Calculated properties

bare TiN(100), reaction MgCp2 → Mg(C5H5)* + C5H5* (dissociative adsorption), 1.16 nm² cell | r2SCAN+rVV10 (remark: a structure isn't fully relaxed; the saddle covers only a later part of the step; the saddle may be that of another motion) | Bader charge of the reacting Mg atom at the transition state 1.40 e